DFT results

crystal, symmetry, case, method, span of ¹¹⁹Sn chemical isomer shifts among the tin sites [mm/s], ¹¹⁹Sn quadrupole splitting [mm/s]
AgNiSn₂, "P3̄m1, trigonal", element: Sn, r²SCAN+rVV10, 0.00, 0.76
Be2Sn2As3P, C2, element: Sn, DFT (r2SCAN), 0.00, 0.13